First-principles data

Crystal & Space group & Functional & Sr 4d PDOS at EF (states/eV/Sr atom) & Ca 3d PDOS at EF (states/eV/Ca atom) & Ir 5d PDOS at EF (states/eV/Ir atom) \\
\hline
SrCa4Ir & Immm & DFT (r2SCAN) & 1.11 & 0.45 & 0.30 \\